DFT results

With r2SCAN on HSE06 geometries, we obtain for a Ba–Ba defect pair (BaHf–BaHf) in monoclinic HfO2 (charge -1, spin 1/2, about C1 symmetry, nucleus: Ba with 10 O at 2.32 to 3.31 Å, part of the defect, 2.45 Å from the atom with the most spin) (remark: this charge is never the stable one) a quadrupole coupling constant eQV_zz/h of ¹³⁷Ba of -114 MHz and a spin density integrated over the atom's Voronoi cell of 0.023 electrons.